Simulation summary

crystal	symmetry	case	functional	remark	result	observed
Zn3S2Te	P3m1	-	DFT-LDA	doubtful: the gap is so narrow that the bands may be inverted	hole effective mass mh* harmonically averaged over directions 0.210 m0	-
alpha-boron	R-3m	+2.4% shear, axes [1-100] and [0001]	GGA-PBEsol	-	theoretical band gap 1.3 eV	unstrained B (phase not stated): band gap 1.5 eV (300 K)